{"formula": "Fe2Pt3PdNi2", "sg": "Pmm2, no. 25", "case": "uniaxial [001] strain of -2.4%, laterally clamped", "xc": "DFT-PBEsol", "density of states within about 0.2 eV of the Fermi level [states/eV per atom]": 0.929, "spin polarisation near the Fermi level [%]": -52.11, "largest spin moment on one atom [μB]": 3.061, "uniaxial stress, positive in tension [GPa]": -8.044}